First-principles data

Q: What does r2SCAN give for FeCoAlSi (space group Pmmm)?
A: The EFG Vzz (Al) is -1.13 ×10²¹ V/m², the quadrupole asymmetry parameter for aluminum is 0.43, the unsigned quadrupole coupling constant (QCC) of Al is 3.99 MHz, the maximum aluminum nuclear quadrupole resonance (NQR) frequency is 1.16 MHz, the EFG Vzz (Si) is -1.45 ×10²¹ V/m² and the quadrupole asymmetry parameter for silicon is 0.57.

Q: What does r2SCAN give for MgRuP (space group Pnma)?
A: The EFG Vzz (Mg) is -1.08 ×10²¹ V/m², the quadrupole asymmetry parameter for magnesium is 0.10, the unsigned quadrupole coupling constant (QCC) of Mg is 5.18 MHz, the maximum magnesium nuclear quadrupole resonance (NQR) frequency is 1.55 MHz, the EFG Vzz (Ru) is -2.73 ×10²¹ V/m² and the quadrupole asymmetry parameter for ruthenium is 0.62.

Q: What does r2SCAN give for AgAu4 (space group C2/m)?
A: The EFG Vzz (Ag) is 2.58 ×10²¹ V/m² and the quadrupole asymmetry parameter for silver is 0.11.

Task: estimate the r2SCAN result for NiZn2 (space group P4/mmm).
Answer: EFG Vzz (Ni) -2.47 ×10²¹ V/m², quadrupole asymmetry parameter for nickel 0.00, unsigned quadrupole coupling constant (QCC) of Ni 9.66 MHz, maximum nickel nuclear quadrupole resonance (NQR) frequency 4.83 MHz, EFG Vzz (Zn) 10.2 ×10²¹ V/m² and quadrupole asymmetry parameter for zinc 0.56

Task: estimate the r²SCAN+rVV10 result for C12H32N2O20P4Sn6 (space group P-1).
Answer: EFG Vzz (N) -2.40 ×10²¹ V/m², quadrupole asymmetry parameter for nitrogen 0.53, unsigned quadrupole coupling constant (QCC) of N 1.19 MHz and maximum nitrogen nuclear quadrupole resonance (NQR) frequency 1.05 MHz

Task: estimate the r2SCAN result for SrAgGaGe2 (space group I-4m2).
Answer: EFG Vzz (Ga) -5.90 ×10²¹ V/m², quadrupole asymmetry parameter for gallium 0.00, unsigned quadrupole coupling constant (QCC) of Ga 24.4 MHz, maximum gallium nuclear quadrupole resonance (NQR) frequency 12.2 MHz, EFG Vzz (Ge) -8.52 ×10²¹ V/m² and quadrupole asymmetry parameter for germanium 0.00

Q: What does r2SCAN give for MgZn2-type LuRe2?
A: The EFG Vzz (Lu) is 0.83 ×10²¹ V/m², the quadrupole asymmetry parameter for lutetium is 0.00, the unsigned quadrupole coupling constant (QCC) of Lu is 69.7 MHz and the maximum lutetium nuclear quadrupole resonance (NQR) frequency is 14.9 MHz.

Q: What does r2SCAN give for WNi12Ga3 (space group P4/mmm)?
A: The EFG Vzz (W) is 4.92 ×10²¹ V/m² and the quadrupole asymmetry parameter for tungsten is 0.00.

Task: estimate the r²SCAN+rVV10 result for BaCeP2 (space group R-3m).
Answer: EFG Vzz (Ba) -8.26 ×10²¹ V/m², quadrupole asymmetry parameter for barium 0.00, unsigned quadrupole coupling constant (QCC) of Ba 47.1 MHz, maximum barium nuclear quadrupole resonance (NQR) frequency 23.6 MHz, EFG Vzz (Ce) 6.63 ×10²¹ V/m² and quadrupole asymmetry parameter for cerium 0.00

Task: estimate the r²SCAN+rVV10 result for CrTeS (space group P3m1).
Answer: EFG Vzz (S) -2.45 ×10²¹ V/m², quadrupole asymmetry parameter for sulfur 0.00, unsigned quadrupole coupling constant (QCC) of S 4.11 MHz and maximum sulfur nuclear quadrupole resonance (NQR) frequency 2.06 MHz

Task: estimate the r2SCAN result for BaMg3Al2 (space group C2/m).
Answer: EFG Vzz (Ba) 3.18 ×10²¹ V/m², quadrupole asymmetry parameter for barium 0.67, unsigned quadrupole coupling constant (QCC) of Ba 18.1 MHz and maximum barium nuclear quadrupole resonance (NQR) frequency 9.74 MHz

Q: What does r2SCAN give for Nb4InSiC2 (space group P-6m2)?
A: The EFG Vzz (C) is -0.01 ×10²¹ V/m².

Task: estimate the r²SCAN+rVV10 result for TiTaBi (space group P4/nmm).
Answer: EFG Vzz (Ti) 0.89 ×10²¹ V/m², quadrupole asymmetry parameter for titanium 0.00, unsigned quadrupole coupling constant (QCC) of Ti 5.31 MHz, maximum titanium nuclear quadrupole resonance (NQR) frequency 1.14 MHz, EFG Vzz (Ta) 15.7 ×10²¹ V/m² and quadrupole asymmetry parameter for tantalum 0.00

Q: What does r2SCAN give for Sc3Zr3RuBi2 (space group P-62m)?
A: The EFG Vzz (Bi) is 2.49 ×10²¹ V/m², the quadrupole asymmetry parameter for bismuth is 0.00, the unsigned quadrupole coupling constant (QCC) of Bi is 25.4 MHz and the maximum bismuth nuclear quadrupole resonance (NQR) frequency is 4.23 MHz.

Task: estimate the r2SCAN result for RaMg2RuH8 (space group P4_2/mmc).
Answer: EFG Vzz (Ru) -8.04 ×10²¹ V/m², quadrupole asymmetry parameter for ruthenium 0.00, unsigned quadrupole coupling constant (QCC) of Ru 89.4 MHz and maximum ruthenium nuclear quadrupole resonance (NQR) frequency 26.8 MHz

Q: What does r2SCAN give for YNi4ZnSn2 (space group R-3m)?
A: The EFG Vzz (Sn) is 9.87 ×10²¹ V/m² and the quadrupole asymmetry parameter for tin is 0.00.